{"formula": "free-standing (100) slab of tetragonal (P42/nmc) HfO2 with 8 cation layers", "case": "indexed with a = 3.6 Å, b = 3.6 Å, c = 5.2 Å, coverage of 4 H2O per 37 Å² on each surface", "xc": "r2SCAN+rVV10", "remark": "not checked against measurements; it may have no barrier to the lower form; some molecules are loosely bound and turn easily; sensitive to the arrangement of H; only metastable", "spacing between cation layers 7 and 8 (counted from the face with the higher vacuum level) [Å]": 1.487}
{"formula": "free-standing (101) slab of polar orthorhombic (Pca21) Hf0.5Zr0.5O2 with 8 cation layers", "case": "polarization along c, Hf and Zr on alternating planes, (1×2) surface cell of 74 Å² with 3 OH⁻ bound to the positive side and 3 H⁺ to the negative side", "xc": "r2SCAN+rVV10", "remark": "not checked against measurements", "spacing between cation layers 7 and 8 (counted from the polarization's positive face) [Å]": 1.683}